DFT results

compound & case & functional & remark & isotropic Ga-69 hyperfine coupling of the atom with the most spin (charge state 0) [MHz] \\
\hline
N3≡Ga• dangling bond near the Si3N4/Al0.25Ga0.75N polar-face interfaces & in the Al0.25Ga0.75N layer, 0.6 Å from its metal-polar (0001) boundary with Si3N4 (interface 1) & HSE06 & one site in one model; this method missed its lab check & 2463.4 \\